According to r2SCAN+rVV10//rev-vdW-DF2, MoOBr* → MoO* + Br* on Mo(110) (remark: the same calculation in rev-vdW-DF2 missed its lab check) has an activation barrier from the adsorbed reactant of 0.30 eV.

At the rev-vdW-DF2 level, *OH → *H + *O on Ru(10-15), O precoverage 8.9 atoms/nm² (simulation cell of 1.35 nm² in the surface plane) (remark: this method missed its lab check on clean surfaces' barriers; the layer rearranges into a higher form than its reference, and a lower one may exist; the barrier may be too high, as the path starts above the reactants' lowest state; the search may have missed a lower arrangement of the layer) shows an activation barrier from the adsorbed reactant of 1.30 eV and a reverse activation barrier from the separately adsorbed products of 0.61 eV.

According to RPBE//rev-vdW-DF2, CH3CH* → CH2CH* + H* on Rh(211) has an activation barrier from the adsorbed reactant of 0.46 eV.

According to RPBE//rev-vdW-DF2, the reaction cyclo[CH2CH2CHCHCH]* → CpH* + H* on Si-terminated TiSi(210) (axes b < c < a) has an activation barrier from the adsorbed reactant of 0.95 eV.

According to optB88-vdW//rev-vdW-DF2, the reaction Me-amd* → CH3NC(CH3)NCH2* + H* on Al-terminated θ-CuAl2(001) (Me-amd: N,N'-dimethylacetamidinate) (remark: the same calculation in rev-vdW-DF2 missed its lab check) has an activation barrier from the adsorbed reactant of 1.05 eV.

At the rev-vdW-DF2 level, surface decomposition of CH3CH2CH2CH3* to CH3CH2CH2CH2* + H* on the Si termination of TiSi2(111) in the C54 phase (remark: this method missed its lab check) shows an activation barrier from the adsorbed reactant of 1.44 eV and an energy of the transition state relative to the gas-phase reactant of 1.07 eV.

At the RPBE//rev-vdW-DF2 level, the reaction CF2O* → CFO* + F* on W(110) (remark: the saddle is mainly another motion than the bond's breaking) shows an activation barrier from the adsorbed reactant of 0.10 eV and an energy of the transition state relative to the gas-phase reactant of -0.30 eV.

At the RPBE//rev-vdW-DF2 level, the elementary step TiNCl* → TiCl* + N* over the TiN(100) facet terminated by both nitrogen and titanium shows an activation barrier from the adsorbed reactant of 3.27 eV.